{"compound": "interstitial B at the metastable form of the coincidence interface of IrAl(110) with O-terminated α-quartz SiO2(0001)", "system": "most stable site, one solute atom per 1.27 nm², matched at 10:6 surface cells, rotated by 0°, SiO2 strained by 1.4% and -0.6%", "method": "r²SCAN", "remark": "an idealized interface, with no sites tried inside the SiO2; the partner has distorted; the clean interface may be only metastable; the host has moments that may be an artifact", "shortest B-O distance from the solute [Å]": 1.43, "shortest B-Ir distance from the solute [Å]": 1.97, "Bader charge of the B solute [e]": 0.81, "Voronoi volume of the B solute [Å³]": 10.8}